## GaP (gallium phosphide), substitutional Re impurity at the Ga site (Re_{Ga}), net spin 1 μB at charge +1 and 0 μB at charge 0
HSE06 + one-dimensional multiphonon theory results
remark: from an extrapolated curve; other routes probably dominate; such values missed their lab check badly, and real capture can be far faster
σp (direct multiphonon, 300 K, q = 0): 3.9e-20 cm²
σp (direct multiphonon, 150 K, q = 0): 1.2e-20 cm²
σp (direct multiphonon, 450 K, q = 0): 1e-19 cm²
nonradiative hole capture coefficient at 300 K, direct multiphonon emission, for a centre initially in charge state 0: 5.5e-13 cm³/s
local Arrhenius activation energy of the cross-section for capturing a hole at charge 0, near 300 K: 0.06 eV

## GaAs (gallium arsenide), substitutional F impurity at the As site (F_{As}), net spin 0 μB at charge +2 and 1 μB at charge +1
DD-r2SCAN + one-dimensional multiphonon theory with HSE06 coupling results
remark: one charge is never the lowest (negative U); from an extrapolated curve; such values missed their lab check badly, and real capture can be far faster
σp (direct multiphonon, 300 K, q = +1): 4.8e-16 cm²

## 4H-SiC, Ru interstitial (Ru_{i}), net spin 0 μB at charge +2 and 1 μB at charge +1
DD-r2SCAN + one-dimensional multiphonon theory with HSE06 coupling results
remark: the carrier changes its orbital on the way; from an extrapolated curve; other routes probably dominate; such values missed their lab check badly, and real capture can be far faster
direct multiphonon electron capture cross-section at 300 K, charge state +2: 3.3e-17 cm²

## zinc-blende GaSb in F-43m, Ni on Ga's site, net spin 2 μB at charge -1 and 1 μB at charge -2
HISS + one-dimensional multiphonon theory with HSE06 coupling results
remark: from an extrapolated curve; other routes probably dominate; such values missed their lab check badly, and real capture can be far faster
σp (direct multiphonon, 300 K, q = -2): 1.8e-20 cm²

## α-quartz SiO2 in P3221, Ge on Si's site next to a vacancy of O, net spin 0 μB at charge 0 and 1 μB at charge -1
HISS + one-dimensional multiphonon theory with HSE06 coupling results
remark: the same atoms are lower as another defect; such values missed their lab check badly, and real capture can be far faster
direct multiphonon electron capture cross-section at 300 K, charge state 0: 3e-17 cm²

## GaN (gallium nitride), complex formed by a substitutional Li impurity at the Ga site and a substitutional Zn impurity at the Ga site (Li_{Ga}–Zn_{Ga}), net spin 2 μB at charge +1 and 1 μB at charge 0
HSE06 + one-dimensional multiphonon theory results
remark: from an extrapolated curve; such values missed their lab check badly, and real capture can be far faster
σp (direct multiphonon, 300 K, q = 0): 3.6e-16 cm²
σp (direct multiphonon, 150 K, q = 0): 4.7e-16 cm²
σp (direct multiphonon, 450 K, q = 0): 3.1e-16 cm²
nonradiative hole capture coefficient at 300 K, direct multiphonon emission, for a centre initially in charge state 0: 3.6e-09 cm³/s
local Arrhenius activation energy of the cross-section for capturing a hole at charge 0, near 300 K: -0.01 eV

## cubic Y2O3 in No. 206, substitutional Si impurity at the Y site (Si_{Y}), on the Y site with 6 O neighbours at a mean 2.28 Å, net spin 0 μB at charge -1 and 1 μB at charge -2, in a metastable form at charge -2
HISS + one-dimensional multiphonon theory with HSE06 coupling results
remark: it has rearranged away from the named sites; from an extrapolated curve; such values missed their lab check badly, and real capture can be far faster
direct multiphonon electron capture cross-section at 300 K, charge state -1: 5.4e-20 cm²

## monoclinic HfO2 in P21/c, Ti on Hf's site next to interstitial N, net spin 1 μB at charge 0 and 0 μB at charge -1
r2SCAN + one-dimensional multiphonon theory with HSE06 coupling results
remark: one charge is never the lowest (negative U); the host also self-traps holes; from an extrapolated curve; other routes probably dominate; depends on where the coupling is taken; such values missed their lab check badly, and real capture can be far faster
σp (direct multiphonon, 300 K, q = -1): 1.2e-17 cm²

## ZnO (zinc oxide), complex formed by a substitutional Ga impurity at the Zn site and a Zn vacancy (Ga_{Zn}–V_{Zn}), net spin 2 μB at charge +1 and 1 μB at charge 0
r2SCAN + one-dimensional multiphonon theory with HSE06 coupling results
remark: less sure for a partly filled level; one charge would lose its carrier to a band; such values missed their lab check badly, and real capture can be far faster
σp (direct multiphonon, 300 K, q = 0): 9.6e-18 cm²

## beta-Ga2O3, substitutional Ti impurity at the Ga site (Ti_{Ga}), on the Ga site with 6 O neighbours at a mean 2.00 Å, net spin 0 μB at charge +1 and 1 μB at charge 0
HISS + one-dimensional multiphonon theory with HSE06 coupling results
remark: other routes probably dominate; such values missed their lab check badly, and real capture can be far faster
direct multiphonon electron capture cross-section at 300 K, charge state +1: 1.7e-15 cm²

## monoclinic ZrO2, substitutional Sn impurity at the Zr site (Sn_{Zr}), net spin 1 μB at charge -1 and 0 μB at charge -2
HISS + one-dimensional multiphonon theory with HSE06 coupling results
remark: one charge is never the lowest (negative U); from an extrapolated curve; such values missed their lab check badly, and real capture can be far faster
direct multiphonon electron capture cross-section at 300 K, charge state -1: 5.3e-16 cm²

## Si, complex formed by Pt on a lattice site and the O interstitial (Pt_{Si}–O_{i}), net spin 0 μB at charge 0 and 1 μB at charge -1
DD-r2SCAN + one-dimensional multiphonon theory with HSE06 coupling results
remark: such values missed their lab check badly, and real capture can be far faster
direct multiphonon electron capture cross-section at 300 K, charge state 0: 2.6e-16 cm²

## MgO (magnesium oxide), substitutional N impurity at the O site (N_{O}), net spin 1 μB at charge +2 and 2 μB at charge +1
r2SCAN + one-dimensional multiphonon theory with HSE06 coupling results
remark: one charge is never the lowest (negative U); a lower electronic state was found; one vibration describes it poorly; one charge would lose its carrier to a band; from an extrapolated curve; other routes probably dominate; such values missed their lab check badly, and real capture can be far faster
direct multiphonon electron capture cross-section at 300 K, charge state +2: 8.3e-15 cm²

## rutile TiO2 in No. 136, substitutional Pt impurity at the Ti site (Pt_{Ti}), net spin 2 μB at charge +2 and 1 μB at charge +1
DD-r2SCAN + one-dimensional multiphonon theory with HSE06 coupling results
remark: the spin is unsure; depends on the cell's size; the host also self-traps holes; such values missed their lab check badly, and real capture can be far faster
σp (direct multiphonon, 300 K, q = +1): 2.6e-15 cm²

## AlN (aluminum nitride), complex formed by a substitutional Ca impurity at the Al site and a N vacancy (Ca_{Al}–V_{N}), net spin 0 μB at charge +2 and 1 μB at charge +1
DD-r2SCAN + one-dimensional multiphonon theory with HSE06 coupling results
remark: such values missed their lab check badly, and real capture can be far faster
σp (direct multiphonon, 300 K, q = +1): 2.1e-20 cm²

## sinoite (Si2N2O), substitutional Sb impurity at the Si site (Sb_{Si}), net spin 0 μB at charge -1 and 1 μB at charge -2
DD-r2SCAN + one-dimensional multiphonon theory with HSE06 coupling results
remark: one charge is never the lowest (negative U); the same atoms are lower as another defect; depends on where the coupling is taken; such values missed their lab check badly, and real capture can be far faster
direct multiphonon electron capture cross-section at 300 K, charge state -1: 2.4e-18 cm²

## α-Al2O3 in No. 167, substitutional As impurity at the Al site (As_{Al}), net spin 1 μB at charge +1 and 0 μB at charge 0
r2SCAN + one-dimensional multiphonon theory with HSE06 coupling results
remark: one charge is never the lowest (negative U); other routes probably dominate; such values missed their lab check badly, and real capture can be far faster
direct multiphonon electron capture cross-section at 300 K, charge state +1: 4.1e-22 cm²

## HfZrO4 in Pc, Ta on Hf's site next to interstitial H, net spin 1 μB at charge -1 and 0 μB at charge -2, in a metastable form at charge -2
DD-r2SCAN + one-dimensional multiphonon theory with HSE06 coupling results
remark: a lower electronic state was found; such values missed their lab check badly, and real capture can be far faster
direct multiphonon electron capture cross-section at 300 K, charge state -1: 4.2e-17 cm²

## beta-Si3N4, complex formed by a substitutional C impurity at the Si site and a substitutional C impurity at the Si site (C_{Si}–C_{Si}), net spin 1 μB at charge +1 and 0 μB at charge 0, in a metastable form at charge +1
DD-r2SCAN + one-dimensional multiphonon theory with HSE06 coupling results
remark: the pair isn't bound at some charges; from an extrapolated curve; such values missed their lab check badly, and real capture can be far faster
σp (direct multiphonon, 300 K, q = 0): 9.6e-15 cm²

## Ge, As–vacancy pair (E center) (As_{Ge}–V_{Ge}), net spin 1 μB at charge 0 and 0 μB at charge -1
DD-r2SCAN + one-dimensional multiphonon theory with HSE06 coupling results
remark: the spin is unsure; depends on the cell's size; from an extrapolated curve; such values missed their lab check badly, and real capture can be far faster
σp (direct multiphonon, 300 K, q = -1): 2.2e-14 cm²

## InP (indium phosphide), substitutional Ag impurity at the In site (Ag_{In}), net spin 2 μB at charge 0 and 1 μB at charge -1
HISS + one-dimensional multiphonon theory with HSE06 coupling results
remark: from an extrapolated curve; other routes probably dominate; such values missed their lab check badly, and real capture can be far faster
σp (direct multiphonon, 300 K, q = -1): 3e-15 cm²

## InGaZnO4 in P2/m, Ga on Zn's site next to a vacancy of Zn, with its cations ordered, net spin 1 μB at charge 0 and 0 μB at charge -1
HISS + one-dimensional multiphonon theory with HSE06 coupling results
remark: one charge is never the lowest (negative U); from an extrapolated curve; near or past the s-wave limit, so it only shows fast capture; such values missed their lab check badly, and real capture can be far faster
σp (direct multiphonon, 300 K, q = -1): 8.2e-14 cm²

## zinc-blende CdTe in F-43m, Ni on Cd's site, net spin 2 μB at charge 0 and 1 μB at charge -1
DD-r2SCAN + one-dimensional multiphonon theory with HSE06 coupling results
remark: other routes probably dominate; depends on where the coupling is taken; such values missed their lab check badly, and real capture can be far faster
direct multiphonon electron capture cross-section at 300 K, charge state 0: 7e-23 cm²

## tetragonal SrTiO3 in I4/mcm, Os on Ti's site, net spin 2 μB at charge +2 and 3 μB at charge +1
DD-r2SCAN + one-dimensional multiphonon theory with HSE06 coupling results
remark: the carrier changes its orbital on the way; depends on the cell's size; may include a distortion of the host itself; other routes probably dominate; such values missed their lab check badly, and real capture can be far faster
direct multiphonon electron capture cross-section at 300 K, charge state +2: 3.9e-20 cm²

## hexagonal La2O3 in P-3m1, Ni on La's site, net spin 2 μB at charge -1 and 1 μB at charge -2, in a metastable form at charge -1
r2SCAN + one-dimensional multiphonon theory with HSE06 coupling results
remark: it has rearranged away from the named sites; the host also self-traps holes; other routes probably dominate; such values missed their lab check badly, and real capture can be far faster
σp (direct multiphonon, 300 K, q = -2): 3e-19 cm²

## rutile GeO2, substitutional Fe impurity at the Ge site (Fe_{Ge}), net spin 2 μB at charge 0 and 3 μB at charge -1, in a metastable form at charge -1
HSE06 + one-dimensional multiphonon theory results
remark: a lower electronic state was found; other routes probably dominate; such values missed their lab check badly, and real capture can be far faster
σp (direct multiphonon, 300 K, q = -1): 6.1e-21 cm²
σp (direct multiphonon, 150 K, q = -1): 9.8e-21 cm²
σp (direct multiphonon, 450 K, q = -1): 5.7e-21 cm²
nonradiative hole capture coefficient at 300 K, direct multiphonon emission, for a centre initially in charge state -1: 6.3e-14 cm³/s
local Arrhenius activation energy of the cross-section for capturing a hole at charge -1, near 300 K: -0.01 eV